Simulation summary

DFT-r2SCAN predicts that Mn3Cu (Pmmn) (remark: doubtful) has a magnetic moment per atom of 0.8 μB per atom.
BEEF-vdW gives La3LuCo4Sn2 (Amm2) (at 4.5 GPa) a magnetic moment per atom of 0.2 μB per atom.
DFT-PBEsol predicts that RaMn2Bi2 (I4/mmm) (remark: not the ground state) has a magnetic moment per atom of 1.6 μB per atom.
WC predicts that FePt3Mg2 (P4/mmm) has a magnetic moment per atom of 0.6 μB per atom.
DFT-PBEsol gives Mn3B7O13Br (F-43c) (spins 120° order) a magnetic moment per atom of 0.0 μB per atom.
DFT (LDA) gives Rb2LiCrH6 (P-3m1) a magnetic moment per atom of 0.3 μB per atom.
DFT-PBEsol predicts that In3TiCu2O6 (C2/m) (remark: doubtful) has a magnetic moment per atom of 0.0 μB per atom.
DFT-r2SCAN predicts that Fe6GaCd (P4/mmm) (on the lattice of Fe6GaIn) has a magnetic moment per atom of 1.9 μB per atom.
mBEEF gives MnCu2SeO6 (R3) (on the lattice of MnCu2TeO6) a magnetic moment per atom of 0.3 μB per atom.
SOGGA predicts that Ce2Cu2O2TeS (Imma) has a magnetic moment per atom of 0.2 μB per atom.
DFT (LDA) predicts that FeZn2 (I4/mmm) (spins parallel) has a magnetic moment per atom of 0.8 μB per atom.
DFT (LDA) gives manganous sulfide (MnS) (P63mc) (on the lattice of MgS) a magnetic moment per atom of 2.4 μB per atom.